DFT results

InGaZnO₄ (amorphous), O atom (neighbours In at 2.10 Å (which has 5 O), In at 2.22 Å (6 O), In at 2.24 Å (5 O), In at 2.39 Å (6 O)), melt-quench model no. 2, without defects, 1 eV smearing, energy calibration from the experimental ZnO peak position by LAK with a full core hole on r²SCAN geometries (remark: such values missed their lab check; a learned potential made the glass) => E_onset (O K-edge, σ = 0.25 Mb) 531.61 eV, O K-edge XAS centroid (528–548 eV) 537.99 eV, E_peak (O K-edge XAS, peak 1 of 4) 533.2 eV, absorption peak position E_peak at the O K edge (peak 2 of 4) 537.6 eV, O K-edge XANES peak position (peak 3 of 4) 539.7 eV, O K-edge XAS peak position (4th of 4 peaks) 546.3 eV
amorphous mixed oxide of indium, gallium and zinc in the atomic proportions 5:1:6, O atom (of a hydroxyl; neighbours Zn at 1.94 Å (which has 4 O), Zn at 2.22 Å (5 O), In at 2.26 Å (6 O); H at 0.991 Å; 0.99 Å from the defect) at interstitial H (charge +1; as a hydroxyl; nearest metals Zn at 2.2 Å, Zn at 2.3 Å, Zn at 2.4 Å, In at 2.8 Å and In at 2.9 Å), 1 eV smearing, energy calibration from the experimental ZnO peak position by r²SCAN with a full core hole (remark: such values missed their lab check; a learned potential made the glass) => E_onset (O K-edge, σ = 0.25 Mb) 533.41 eV, O K-edge XAS centroid (528–548 eV) 539.34 eV, E_peak (O K-edge XAS, peak 1 of 2) 538.3 eV, absorption peak position E_peak at the O K edge (peak 2 of 2) 543.8 eV
amorphous mixed oxide of indium, gallium and zinc in the atomic proportions 5:1:3, O atom (neighbours Ga at 1.86 Å (which has 4 O), Zn at 1.96 Å (4 O), In at 2.22 Å (6 O), In at 2.41 Å (6 O)), melt-quench model no. 4, without defects, 1 eV smearing, energy calibration from the experimental ZnO peak position by r²SCAN with half a core hole (remark: such values missed their lab check; a learned potential made the glass) => E_onset (O K-edge, σ = 0.25 Mb) 532.36 eV, O K-edge XAS centroid (528–548 eV) 538.71 eV, E_peak (O K-edge XAS, peak 1 of 3) 534.5 eV, absorption peak position E_peak at the O K edge (peak 2 of 3) 538.0 eV, O K-edge XANES peak position (peak 3 of 3) 547.0 eV
amorphous mixed oxide of indium, gallium and zinc in the atomic proportions 2:1:2, O atom (neighbours In at 2.09 Å (which has 5 O), In at 2.12 Å (4 O), In at 2.23 Å (6 O), In at 2.47 Å (7 O); 2.52 Å from the defect) at an O vacancy (charge 0; the missing O was bonded to 3 In; nearest metals In at 1.8 Å, In at 1.9 Å, In at 2.5 Å, In at 3.2 Å and Zn at 3.5 Å), 1 eV smearing, energy calibration from the experimental ZnO peak position by LAK with a full core hole on r²SCAN geometries (remark: such values missed their lab check; a learned potential made the glass) => E_onset (O K-edge, σ = 0.25 Mb) 531.23 eV, O K-edge XAS centroid (528–548 eV) 538.23 eV, E_peak (O K-edge XAS, peak 1 of 3) 533.6 eV, absorption peak position E_peak at the O K edge (peak 2 of 3) 538.8 eV, O K-edge XANES peak position (peak 3 of 3) 543.5 eV
amorphous In-Ga-Zn oxide (In:Ga:Zn = 3:1:2), O atom (neighbours In at 2.16 Å (which has 5 O), In at 2.16 Å (5 O), Ga at 2.17 Å (5 O), In at 2.24 Å (6 O)), defect-free, quenched sample 4, 1 eV broadening, energy scale calibrated to ZnO's measured peak by LAK with a full core hole on r²SCAN geometries (remark: such values missed their lab check; a learned potential made the glass) => E_onset (O K-edge, σ = 0.25 Mb) 530.94 eV, O K-edge XAS centroid (528–548 eV) 538.55 eV, E_peak (O K-edge XAS, peak 1 of 3) 533.0 eV, absorption peak position E_peak at the O K edge (peak 2 of 3) 535.8 eV, O K-edge XANES peak position (peak 3 of 3) 539.3 eV
amorphous In-Ga oxide (In:Ga = 3:1), O atom (of those within 4 Å) whose 1s level changes most at an O vacancy (charge +2) by r²SCAN with half a core hole (remark: such values missed their lab check; a learned potential made the glass; some sites include a lasting rearrangement of the glass) => site-averaged O K-edge XANES onset energy (16 sites, 0.25 Mb cross-section criterion, 1 eV broadening, energy scale aligned with the measured ZnO peak) 531.55 eV, O K-edge onset (σ = 0.25 Mb, 1 eV broadening, calibrated to expt. ZnO peak, min. of 16 sites) 530.66 eV, O K-edge XAS leading-edge position at a cross section of 0.25 Mb, maximum over 16 absorbing sites, with 1 eV broadening and energies calibrated to the measured ZnO peak 532.28 eV, standard deviation (1σ) of the O K-edge absorption onset over 16 sites 0.45 eV, ⟨E_onset⟩ of O K-edge XAS over the 5 sites bound to 2 In and 1 Ga (σ = 0.25 Mb, 1 eV smearing, energy scale set by the measured ZnO peak) 531.66 eV, ⟨E_onset⟩ of O K-edge XAS over the 4 sites bound to 3 In and 1 Ga (σ = 0.25 Mb, 1 eV smearing, energy scale set by the measured ZnO peak) 531.74 eV
amorphous mixed oxide of indium, gallium and zinc in the atomic proportions 4:2:3, O atom (neighbours In at 2.12 Å (which has 6 O), In at 2.14 Å (5 O), In at 2.20 Å (6 O), Zn at 2.26 Å (5 O)), melt-quench model no. 4, without defects, 1 eV smearing, energy calibration from the experimental ZnO peak position by r²SCAN with a full core hole (remark: such values missed their lab check; a learned potential made the glass) => E_onset (O K-edge, σ = 0.25 Mb) 531.52 eV, O K-edge XAS centroid (528–548 eV) 538.16 eV, E_peak (O K-edge XAS, peak 1 of 2) 533.5 eV, absorption peak position E_peak at the O K edge (peak 2 of 2) 538.8 eV
a-In-Zn-O (cation ratio In:Zn = 1:3), O atom (of a hydroxyl; neighbours Zn at 2.05 Å (which has 4 O), Zn at 2.09 Å (4 O), Zn at 2.13 Å (5 O); H at 0.968 Å; 0.97 Å from the defect) at interstitial H (charge +1; as a hydroxyl; nearest metals Zn at 2.3 Å, Zn at 2.4 Å, Zn at 2.5 Å, Zn at 2.6 Å and Zn at 2.7 Å), 1 eV smearing, energy calibration from the experimental ZnO peak position by r²SCAN with half a core hole (remark: such values missed their lab check; a learned potential made the glass) => E_onset (O K-edge, σ = 0.25 Mb) 533.42 eV, O K-edge XAS centroid (528–548 eV) 540.09 eV, E_peak (O K-edge XAS, peak 1 of 2) 535.4 eV, absorption peak position E_peak at the O K edge (peak 2 of 2) 538.8 eV
In₂O₃ (amorphous), O atom (neighbours In at 2.03 Å (which has 6 O), In at 2.06 Å (5 O), In at 2.11 Å (6 O)), melt-quench model no. 3, without defects, 1 eV smearing, energy calibration from the experimental ZnO peak position by LAK with a full core hole on r²SCAN geometries (remark: such values missed their lab check; a learned potential made the glass) => E_onset (O K-edge, σ = 0.25 Mb) 531.13 eV, O K-edge XAS centroid (528–548 eV) 538.26 eV, E_peak (O K-edge XAS, peak 1 of 3) 534.7 eV, absorption peak position E_peak at the O K edge (peak 2 of 3) 538.9 eV, O K-edge XANES peak position (peak 3 of 3) 541.3 eV
amorphous In-Zn oxide (In:Zn = 1:1), O atom (neighbours Zn at 1.92 Å (which has 4 O), Zn at 2.02 Å (4 O), Zn at 2.07 Å (4 O), In at 2.16 Å (5 O)), defect-free, quenched sample 1, 1 eV broadening, energy scale calibrated to ZnO's measured peak by LAK with a full core hole on r²SCAN geometries (remark: such values missed their lab check; a learned potential made the glass) => E_onset (O K-edge, σ = 0.25 Mb) 531.99 eV, O K-edge XAS centroid (528–548 eV) 538.20 eV, E_peak (O K-edge XAS, peak 1 of 2) 535.0 eV, absorption peak position E_peak at the O K edge (peak 2 of 2) 539.1 eV
amorphous In-Ga-Zn oxide (In:Ga:Zn = 1:1:2), O atom (neighbours Zn at 1.95 Å (which has 4 O), Zn at 2.04 Å (4 O), In at 2.05 Å (5 O), In at 2.14 Å (6 O)), defect-free, quenched sample 1, 1 eV broadening, energy scale calibrated to ZnO's measured peak by LAK with a full core hole on r²SCAN geometries (remark: such values missed their lab check; a learned potential made the glass) => E_onset (O K-edge, σ = 0.25 Mb) 531.51 eV, O K-edge XAS centroid (528–548 eV) 538.83 eV, E_peak (O K-edge XAS, peak 1 of 3) 534.0 eV, absorption peak position E_peak at the O K edge (peak 2 of 3) 541.2 eV, O K-edge XANES peak position (peak 3 of 3) 546.2 eV
amorphous mixed oxide of indium, gallium and zinc in the atomic proportions 1:2:1, O atom (neighbours Ga at 1.86 Å (which has 4 O), Zn at 1.97 Å (4 O), Ga at 2.14 Å (5 O), In at 2.37 Å (6 O)), melt-quench model no. 3, without defects, 1 eV smearing, energy calibration from the experimental ZnO peak position by r²SCAN with half a core hole (remark: such values missed their lab check; a learned potential made the glass) => E_onset (O K-edge, σ = 0.25 Mb) 532.07 eV, O K-edge XAS centroid (528–548 eV) 538.91 eV, E_peak (O K-edge XAS, peak 1 of 3) 535.9 eV, absorption peak position E_peak at the O K edge (peak 2 of 3) 540.2 eV, O K-edge XANES peak position (peak 3 of 3) 545.3 eV
a-In-Ga-O (cation ratio In:Ga = 1:1), O atom (neighbours Ga at 1.84 Å (which has 4 O), Ga at 1.86 Å (4 O), In at 2.17 Å (5 O)), melt-quench model no. 3, without defects, 1 eV smearing, energy calibration from the experimental ZnO peak position by LAK with a full core hole on r²SCAN geometries (remark: such values missed their lab check; a learned potential made the glass) => E_onset (O K-edge, σ = 0.25 Mb) 532.34 eV, O K-edge XAS centroid (528–548 eV) 538.55 eV, E_peak (O K-edge XAS, peak 1 of 2) 534.3 eV, absorption peak position E_peak at the O K edge (peak 2 of 2) 540.0 eV
amorphous mixed oxide of indium, gallium and zinc in the atomic proportions 1:3:2, O atom (neighbours Ga at 1.83 Å (which has 4 O), Ga at 1.83 Å (5 O), Zn at 1.89 Å (4 O)), melt-quench model no. 4, without defects, 1 eV smearing, energy calibration from the experimental ZnO peak position by r²SCAN with half a core hole (remark: such values missed their lab check; a learned potential made the glass) => E_onset (O K-edge, σ = 0.25 Mb) 533.43 eV, O K-edge XAS centroid (528–548 eV) 539.29 eV, E_peak (O K-edge XAS, peak 1 of 2) 536.1 eV, absorption peak position E_peak at the O K edge (peak 2 of 2) 539.2 eV
Ga₂O₃ (amorphous), O atom (neighbours Ga at 1.88 Å (which has 5 O), Ga at 1.92 Å (5 O), Ga at 1.96 Å (5 O)), melt-quench model no. 4, without defects, 1 eV smearing, energy calibration from the experimental ZnO peak position by LAK with a full core hole on r²SCAN geometries (remark: such values missed their lab check; a learned potential made the glass) => E_onset (O K-edge, σ = 0.25 Mb) 532.23 eV, O K-edge XAS centroid (528–548 eV) 538.92 eV, E_peak (O K-edge XAS, peak 1 of 2) 534.1 eV, absorption peak position E_peak at the O K edge (peak 2 of 2) 540.5 eV
amorphous mixed oxide of indium, gallium and zinc in the atomic proportions 2:2:1, O atom (of a hydroxyl; neighbours Ga at 1.96 Å (which has 5 O), In at 2.37 Å (5 O), In at 2.40 Å (6 O); H at 0.976 Å; 0.98 Å from the defect) at interstitial H (charge +1; as a hydroxyl; nearest metals Ga at 2.4 Å, In at 2.6 Å, In at 2.7 Å, In at 3.0 Å and Ga at 3.3 Å), 1 eV smearing, energy calibration from the experimental ZnO peak position by r²SCAN with half a core hole (remark: such values missed their lab check; a learned potential made the glass; includes a lasting rearrangement of the glass) => E_onset (O K-edge, σ = 0.25 Mb) 533.50 eV, O K-edge XAS centroid (528–548 eV) 539.91 eV, E_peak (O K-edge XAS, peak 1 of 5) 536.0 eV, absorption peak position E_peak at the O K edge (peak 2 of 5) 537.3 eV, O K-edge XANES peak position (peak 3 of 5) 540.0 eV, O K-edge XAS peak position (4th of 5 peaks) 542.1 eV
amorphous mixed oxide of indium, gallium and zinc in the atomic proportions 1:1:4, O atom (neighbours Ga at 1.86 Å (which has 4 O), Zn at 1.97 Å (4 O), In at 2.06 Å (5 O)), melt-quench model no. 1, without defects, 1 eV smearing, energy calibration from the experimental ZnO peak position by LAK with a full core hole on r²SCAN geometries (remark: such values missed their lab check; a learned potential made the glass) => E_onset (O K-edge, σ = 0.25 Mb) 531.94 eV, O K-edge XAS centroid (528–548 eV) 538.40 eV, E_peak (O K-edge XAS, peak 1 of 3) 534.6 eV, absorption peak position E_peak at the O K edge (peak 2 of 3) 537.5 eV, O K-edge XANES peak position (peak 3 of 3) 543.7 eV